r²SCAN gives anatase TiO<sub>2</sub> (I41/amd) with F/(F+O) = 3.12% (1.8×10²¹ cm⁻³) (periodic array of neutral dopants, at the undoped r2SCAN lattice, site symmetry mm2) (remark: not checked against measurements) a mean bond distance between the fluorine atom and its first neighbours of 2.080 angstrom, a smallest interatomic separation between F and its nearest neighbors (NN) of 2.013 angstrom, a longest first-neighbour distance around the fluorine atom of 2.214 angstrom, a distance of F from the ideal lattice position of 0.10 angstrom and an average first-nearest-neighbor (1NN) distance at the host site prior to substitution of 1.951 angstrom.